monoclinic Na5AgS3 [C2/c] was studied in r2SCAN + spin-orbit coupling, where its VB spin splitting equals 0.00 meV, its valence-band spin-splitting coefficient α equals 0.00 eV Å, its CB spin splitting equals 0.00 meV and its linear spin-splitting coefficient of the conduction band equals 0.00 eV Å.
Within r2SCAN + spin-orbit coupling, α-PbBiVO5 is found to have a VB spin splitting of 0.00 meV, a valence-band spin-splitting coefficient α of 0.00 eV Å, a CB spin splitting of 0.00 meV and a linear spin-splitting coefficient of the conduction band of 0.00 eV Å.
monoclinic Na2TiO3 [C2/c] was studied in r2SCAN + spin-orbit coupling, where its VB spin splitting equals 0.00 meV, its valence-band spin-splitting coefficient α equals 0.00 eV Å, its CB spin splitting equals 0.00 meV and its linear spin-splitting coefficient of the conduction band equals 0.00 eV Å.
Within r2SCAN + spin-orbit coupling, orthorhombic Sr2BiVO6 [Cmc2_1] is found to have a VB spin splitting of 1 meV and a CB spin splitting of 14 meV.
Ca3BiP [P4/mbm] was studied in r2SCAN + spin-orbit coupling, where its VB spin splitting equals 0.00 meV, its valence-band spin-splitting coefficient α equals 0.00 eV Å, its CB spin splitting equals 0.00 meV and its linear spin-splitting coefficient of the conduction band equals 0.00 eV Å.
Within r2SCAN + spin-orbit coupling, monoclinic CaBi2O4 [C2/m] is found to have a VB spin splitting of 0.00 meV, a valence-band spin-splitting coefficient α of 0.00 eV Å, a CB spin splitting of 0.00 meV and a linear spin-splitting coefficient of the conduction band of 0.00 eV Å.
Within r2SCAN + spin-orbit coupling, orthorhombic C12H18AgN5O3S [Pmn2_1] is found to have a VB spin splitting of 0.00 meV and a CB spin splitting of 0.00 meV.
Within r2SCAN + spin-orbit coupling, Sc2NiPtSb2 [Pm] is found to have a VB spin splitting of 0.00 meV, a CB spin splitting of 8 meV and a linear spin-splitting coefficient of the conduction band of 0.14 eV Å.